With r2SCAN+rVV10, we obtain for AlN(0001) with 75% of the surface Al atoms terminated by NH2 and 25% by NH3, after adsorption of 4.0 HF/nm² (1.00 nm² supercell) (remark: from a provisional projection; the polar slab has an unscreened field) a mean F-Al ICOHP for added fluorine bonded to 1 Al of -7.10 eV and a mean F-Al bond order (ICOBI) for added F bonded to 1 Al of 0.54.
Calculations on a structurally rearranged OH-functionalized amorphous Al2O3 surface following OH-to-F ligand exchange at 0.9 nm⁻² (1.11 nm² supercell) with r2SCAN+rVV10 (remark: from a provisional projection; one patch of a glass that a learned potential made) yield a mean F-Al ICOHP for added fluorine bonded to 1 Al of -7.36 eV and a mean F-Al bond order (ICOBI) for added F bonded to 1 Al of 0.59.